Li2Ga7 in R3m, (11-20) surface / r2SCAN meta-GGA / surface energy 0.9 J/m²
HfMoP in No. 129 / Eliashberg theory (on r²SCAN's linear response, with PBEsol's spin-orbit correction) / Sommerfeld coefficient γ in r2SCAN, with any correction for spin-orbit coupling 3.21 mJ/(mol K²) / superconducting temperature by anisotropic Eliashberg theory in r2SCAN, with any correction for spin-orbit coupling 0.1 K / electron-phonon coupling λ 0.36 / superconducting temperature by isotropic Eliashberg theory 0.1 K / London penetration depth without defects in r2SCAN, with any correction for spin-orbit coupling 55 nm / coherence length without defects in r2SCAN, with any correction for spin-orbit coupling 4558 nm